Simulation summary

r2SCAN+rVV10 run on SnGeS3 (110) in P21/c, Sn-terminated, with S beneath finished: theoretical Eg,surf = 1.22 eV
r2SCAN with HSE06 band edges run on okayamalite (Ca2SiB2O7), B vacancy, at the allowed chemical potentials that minimize its formation energy (remark: further charges may be stable) finished: E_form at the VBM (q = -3) = 13.59 eV
r2SCAN with HSE06 band edges run on BaSc2Si3O10 in P21/m, O vacancy, 4f (0.46, 0.14, 0.17), growth limit minimizing the defect's ΔHf (remark: further charges may be stable) finished: ΔHf (EF = E_VBM + Eg/2) = 0.28 eV
r2SCAN with HSE06 band edges run on NaPrO2 in I41/amd, Eu on Pr's site (remark: 4f levels left out) finished: charge-state transition level (0/+) referenced to the VBM = 0.86 eV, charge-state transition level (0/+) under the CBM = 3.87 eV, charge-state transition level (-/0) referenced to the VBM = 3.58 eV, charge-state transition level (-/0) under the CBM = 1.16 eV
HSE06 hybrid DFT run on La3BiSe6 (010) in Cmc21, terminated by 3 Se, with Bi beneath, from the bulk band edges finished: E_vac − E_CBM = 4.4 eV
r2SCAN+rVV10 with HSE06 band edges run on In2TeSe2 in I41md, Se vacancy finished: charge-state transition level (0/2+) referenced to the VBM = 0.37 eV, charge-state transition level (0/2+) under the CBM = 1.83 eV, charge-state transition level (-/0) referenced to the VBM = 1.84 eV, charge-state transition level (-/0) under the CBM = 0.36 eV, charge-state transition level (2-/-) referenced to the VBM = 1.95 eV, charge-state transition level (2-/-) under the CBM = 0.25 eV
r2SCAN with HSE06 band edges run on LaSiP3 in P21/c, Se substitutional on P, 4e site, x = 0.32, y = 0.71, z = 0.74, in the growth limit that most favours the defect (remark: further charges may be stable) finished: E_form at the VBM (q = +1) = -0.21 eV, E_form at the VBM (q = 0) = 1.04 eV, E_form at the VBM (q = -1) = 2.79 eV
HSE06 hybrid DFT run on MgZn7O8 in P3m1, Al on Zn's site, site 3d at 0.83 0.17 0.5 finished: charge-state transition level (0/+) referenced to the VBM = 2.77 eV, charge-state transition level (0/+) under the CBM = 0.04 eV